DFT results

r2SCAN meta-GGA gives MnScInS4 (manganese scandium indium sulfide) in Imma, #74 a rms displacement along one axis at 298 K (Mn) of 0.122 Å, a rms displacement along one axis at 298 K (Sc) of 0.102 Å, a rms displacement along one axis at 298 K (In) of 0.098 Å and a rms displacement along one axis at 298 K (S) of 0.100 Å.
HSE06 + spin-orbit coupling gives holes in AgZnInF6 in P-31c (remark: The holes are so heavy that they may hop rather than move in bands, which the calculation assumes) a Seebeck coefficient at 900 K (doping 1e+18 per cm³) of 863 μV/K, a Seebeck coefficient at 900 K (doping 1e+19 per cm³) of 665 μV/K, a Seebeck coefficient at 900 K (doping 1e+20 per cm³) of 466 μV/K and a Seebeck coefficient at 900 K (doping 1e+21 per cm³) of 266 μV/K.
r²SCAN + spin-orbit coupling gives electrons in BaCl2·2H2O in P21/c a Seebeck coefficient at 300 K (doping 1e+18 per cm³) of -380 μV/K, a Seebeck coefficient at 300 K (doping 1e+19 per cm³) of -192 μV/K and a Seebeck coefficient at 300 K (doping 1e+20 per cm³) of -57 μV/K.
r²SCAN+rVV10 predicts that Ge3AsP2 in C2/m, #12 (temperature: 600 K) has a median speed (heat carriers along the worst direction) of 0.80 km/s and a median lifetime (heat carriers along the worst direction) of 30 ps.
HSE06 hybrid DFT gives the Hf 4f7/2 core level of ordered Hf0.5Ti0.5O2 in P-1, #2 a binding energy from the valence band top of 13.48 eV.
r2SCAN meta-GGA gives Ca2ZnPN in P21/m, #11 an energy above hull of 16 meV/atom, a cohesive energy of 3.82 eV/atom and a density of 3.38 g/cm³.
r2SCAN meta-GGA predicts that Sr2BiNbO6 (strontium bismuth niobium oxide) in Pn-3, #201 (remark: has imaginary modes; without LO-TO splitting) has a highest zone-center phonon of 754 cm-1.
r2SCAN meta-GGA gives Ca3Al3SbSi2O14 in P321, #150 (temperature: 600 K) a lattice thermal conductivity of 1.5 W/(m K), an isotopically pure lattice thermal conductivity of 1.6 W/(m K), a lattice thermal conductivity in 100 nm grains of 1.5 W/(m K), a lattice thermal diffusivity of 0.50 mm²/s, an isochoric heat capacity of 3.08 MJ/(m³ K) and a heat capacity weighted anharmonic linewidth percent of frequency of 7.9.
r2SCAN meta-GGA predicts that LaPdTl intermetallic in P-62m, #189 has a phonon energy below which half of the resistivity at 77 K lies of 8.3 meV.
r²SCAN+rVV10 gives chromous hydrazine sulfate in P-1, #2 a highest phonon frequency of 3438 cm-1, a highest longitudinal phonon frequency at gamma of 3438 cm-1, a mean phonon frequency of 1054 cm-1, a Debye temperature of the mean phonon frequency of 2021 K, a widest phonon gap of 1379 cm-1 and a zero point energy of 196.0 meV/atom.
r2SCAN meta-GGA gives CsNdO2 (cesium neodymium oxide) in P63/mmc, #194 (remark: without LO-TO splitting) a highest zone-center phonon of 451 cm-1.
HSE06 + spin-orbit coupling gives p-type carriers in Ca2MgSbN in P4/mmm, #123 a Seebeck coefficient at 900 K (doping 1e+18 per cm³) of 24 μV/K, a Seebeck coefficient at 900 K (doping 1e+19 per cm³) of 67 μV/K and a Seebeck coefficient at 900 K (doping 1e+20 per cm³) of 118 μV/K.
r2SCAN meta-GGA gives CsH2F3 in P212121 a largest longitudinal e of 0.00 C/m², a largest longitudinal d of 0.3 pC/N, a largest shear d of 6.5 pC/N, a size of hydrostatic d of 0.0 pC/N, a largest thickness coupling k2 of 0.0 % and a largest shear thickness coupling k2 of 0.1 %.
r²SCAN+U gives NiTaO4 (nickel tantalum oxide) in I41md, #109 (temperature: 300 K) a lattice thermal conductivity within one 100 nm grain (a) of 4.8 W/(m K), a lattice thermal conductivity within one 100 nm grain (b) of 4.8 W/(m K) and a lattice thermal conductivity within one 100 nm grain (c) of 6.1 W/(m K).
r2SCAN meta-GGA gives CaIrF6 in R-3 a volume of 14.9 Å³/atom.
r2SCAN meta-GGA predicts that Zn2Ge3O8 in C2/m (at 600 K) has a median free path (heat carriers) of 27 nm, a median speed (heat carriers) of 4.0 km/s and a median lifetime (heat carriers) of 5.5 ps.
r²SCAN+U gives Mn(PO4)F in P-1, #2 (temperature: 600 K) a frequency below which heat is carried in 100 nm grains (50%) of 104 cm-1 and a frequency below which heat is carried in 100 nm grains (90%) of 351 cm-1.
r2SCAN meta-GGA predicts that AuSiAs in C2 has a strongest infrared line of 367 cm-1, a strongest infrared line's intensity of 114 km/mol, a total infrared intensity of 330 km/mol and a highest polar longitudinal frequency of 434 cm-1.
r²SCAN + spin-orbit coupling predicts that nickel monophosphide in Pbca, #61 (remark: The undoped crystal's own electrons and holes change the coefficient by 10 μV/K or more up to 10²¹ per cm³ at 300 K, up to 10²¹ at 600 K and up to 10²¹ at 900 K, and the second set's often at heavier doping and lower temperature too. Those values, of which some even have their sign reversed, hang on the overlap, and on giving electrons and holes the same relaxation time. r2SCAN can close a real gap. HSE06 gives these bands no gap) has a undoped conductivity over relaxation time (300 K) of 130 ×10¹⁸ per Ω m s, a undoped conductivity over relaxation time (600 K) of 140 ×10¹⁸ per Ω m s and a undoped conductivity over relaxation time (900 K) of 140 ×10¹⁸ per Ω m s.
r2SCAN meta-GGA predicts that BaGeTeO6 in P312 has an isochoric specific heat at 298 K of 0.379 J/(g K).
r²SCAN+rVV10 and r²SCAN predicts that Cu2CrS4 in I-42m has an elastic constant (C11) of 122 GPa, an elastic constant (C12) of 20.0 GPa, an elastic constant (C13) of 13.9 GPa, an elastic constant (C33) of 32.8 GPa, an elastic constant (C44) of 13.0 GPa and an elastic constant (C66) of 24.1 GPa.
r2SCAN meta-GGA gives cristobalite silicon(IV) oxide in P41212, #92 a strongest infrared line of 1085 cm-1, a strongest infrared line's intensity of 1205 km/mol, a total infrared intensity of 2444 km/mol and a highest polar longitudinal frequency of 1246 cm-1.
r²SCAN+rVV10 gives C8H8K2O8Zn in C2/c, #15 a highest phonon frequency of 3089 cm-1, a mean phonon frequency of 919 cm-1, a Debye temperature of the mean phonon frequency of 1763 K, a widest phonon gap of 1345 cm-1, a zero point energy of 170.9 meV/atom and an isochoric specific heat at 298 K of 0.853 J/(g K).
r2SCAN meta-GGA gives Sr2Zn3As2O2 in I4/mmm an electronic permittivity of 8.09, an ionic permittivity of 14.6, a refractive index of 2.84, a birefringence of 0.230, a reflectance below the gap of 0.230 and an electronic polarisability of 26.5 Å³ per formula unit.
r²SCAN+U and PBEsol+U predicts that ZnW2O6 (zinc tungsten oxide) in Cc, #9 has a strongest infrared line of 592 cm-1, a strongest infrared line's intensity of 1908 km/mol, a total infrared intensity of 14780 km/mol and a highest polar longitudinal frequency of 883 cm-1.
HSE06 + spin-orbit coupling gives CB electrons in Li2ZnGeS4 in Pc, #7 a Seebeck coefficient at 300 K (doping 1e+18 per cm³) of -631 μV/K, a Seebeck coefficient at 300 K (doping 1e+19 per cm³) of -433 μV/K, a Seebeck coefficient at 300 K (doping 1e+20 per cm³) of -242 μV/K and a Seebeck coefficient at 300 K (doping 1e+21 per cm³) of -70 μV/K.
r2SCAN meta-GGA predicts that Zn4MnSe5 (zinc manganese selenide) in Cm, #8 has a nearest neighbours (Zn–Se) of 2.45 Å and a nearest neighbours (Mn–Se) of 2.51 Å.
r²SCAN + spin-orbit coupling gives CuInMo2O8 (copper indium molybdenum oxide) in C2/c, #15 (remark: The undoped crystal's own electrons and holes change the coefficient by 10 μV/K or more up to 10¹⁹ per cm³ at 600 K and up to 10²⁰ at 900 K, and the second set's often at heavier doping and lower temperature too. Those values, of which some even have their sign reversed, hang on the gap, and on giving electrons and holes the same relaxation time. r2SCAN usually makes a gap too narrow. HSE06 gives these bands a gap of 1.18 eV) a undoped carriers of each sign (300 K) of 8.4e+15 per cm³, a undoped carriers of each sign (600 K) of 3.9e+18 per cm³ and a undoped carriers of each sign (900 K) of 4e+19 per cm³.
r²SCAN+rVV10 gives boron nitride in P-6m2, #187 (temperature: 600 K) a lattice thermal conductivity (a) of 190 W/(m K), a lattice thermal conductivity (b) of 190 W/(m K) and a lattice thermal conductivity (c) of 3.4 W/(m K).
r²SCAN + spin-orbit coupling predicts that p-type carriers in K3(B12H12)Br in R-3m, #166 has a Seebeck coefficient at 300 K (doping 1e+18 per cm³) of 716 μV/K, a Seebeck coefficient at 300 K (doping 1e+19 per cm³) of 517 μV/K, a Seebeck coefficient at 300 K (doping 1e+20 per cm³) of 320 μV/K and a Seebeck coefficient at 300 K (doping 1e+21 per cm³) of 126 μV/K.
r2SCAN meta-GGA predicts that CuNb3O8 (copper niobium oxide) in P21/c, #14 (remark: without LO-TO splitting) has a highest zone-center phonon of 853 cm-1.
r²SCAN+rVV10 gives BiTeSe in C2/m, #12 a mean phonon frequency (Bi) of 71 cm-1, a mean phonon frequency (Te) of 98 cm-1 and a mean phonon frequency (Se) of 124 cm-1.